Within r2SCAN+rVV10, the reaction Si-O + HF → Si-F + H-O of one molecule with one Si-O bond in BPSG oxide with atomic ratios B/Si = 3/14 and P/Si = 2/14 (simulation cell Si<sub>28</sub>B<sub>6</sub>P<sub>4</sub>O<sub>75</sub>) (one bond selected for low E<sub>TS</sub>, r = 1.6 Å, CN(attacked Si) = 4 O, CN(leaving O) = 2 Si, θ(Si–O–Si) = 138°) (remark: the glass is a bond-switching model; the highest of 2 saddles) is found to have a calculated E<sub>LUMO</sub> − E<sub>HOMO</sub> at Γ for the TS cell of 5.65 eV.
The reaction Hf-N + HF → Hf-F + H-N of one molecule with one Hf-N bond in a-Hf<sub>2</sub>Si<sub>2</sub>O<sub>5</sub>N<sub>2</sub> (one representative reaction site, 2 Å bond, target Hf linked to 5 O and 1 N, leaving-group N linked to 2 Si and 1 Hf at 100° and 139° to that bond) was studied in PBE0-D3(BJ) on r2SCAN+rVV10 geometries (remark: a learned potential made the glass; the molecule splits at another bond first; the attacked bond doesn't fully break), where its calculated Γ–Γ gap of the periodic cell in the product configuration equals 5.29 eV.
Within PBE0-D3(BJ) on r2SCAN+rVV10 geometries, the reaction Si-H + HCl → Si-Cl + H2 of one molecule with one Si-H bond in a-SiCN:H with 39 at.% H (modeled as Si<sub>36</sub>N<sub>22</sub>C<sub>28</sub>H<sub>54</sub>) (attack at Si with 1 H, 2 N and 1 C nearest neighbors, breaking a typical 1.49 Å bond to H, itself attached to 1 Si) (remark: the glass is a bond-switching model) is found to have a calculated E<sub>LUMO</sub> − E<sub>HOMO</sub> at Γ for the starting cell without the molecule of 5.67 eV, a calculated Γ-point band gap of the supercell in the pre-reaction complex of 5.66 eV, a calculated E<sub>LUMO</sub> − E<sub>HOMO</sub> at Γ for the TS cell of 4.66 eV and a calculated Γ–Γ gap of the periodic cell in the product configuration of 5.66 eV.
The reaction Si-H + H2O → Si-OH + H2 of one molecule with one Si-H bond in a-Si:H supercell of composition H<sub>12</sub>Si<sub>108</sub> (hydrogen atomic fraction 10%) (at one 1.5 Å bond picked for a low transition state, with the attacked Si bonded to H at 1.50, Si at 2.30, Si at 2.32 and Si at 2.32 Å, and the leaving H to 1 Si) was studied in PBE0-D3(BJ) on r2SCAN+rVV10 geometries (remark: a learned potential made the glass), where its calculated E<sub>LUMO</sub> − E<sub>HOMO</sub> at Γ for the starting cell without the molecule equals 2.33 eV, its calculated Γ-point band gap of the supercell in the pre-reaction complex equals 2.32 eV, its calculated E<sub>LUMO</sub> − E<sub>HOMO</sub> at Γ for the TS cell equals 2.27 eV and its calculated Γ–Γ gap of the periodic cell in the product configuration equals 2.35 eV.
Within PBE0-D3(BJ) on r2SCAN+rVV10 geometries, the reaction Si-N + H2 → Si-H + H-N of one molecule with one Si-N bond in non-crystalline SiBCN with 8 atom % H (represented by Si<sub>28</sub>B<sub>24</sub>N<sub>54</sub>C<sub>8</sub>H<sub>10</sub>) (one representative bond of length 1.77 Å between the attacked Si (bound to 4 N) and the departing N (bound to 1 B and 2 Si, at 110° and 130° to the bond)) (remark: the glass is a bond-switching model; this glass's gap and easiest reactions may be those of defects) is found to have a calculated E<sub>LUMO</sub> − E<sub>HOMO</sub> at Γ for the starting cell without the molecule of 4.09 eV and a calculated Γ-point band gap of the supercell in the pre-reaction complex of 4.11 eV.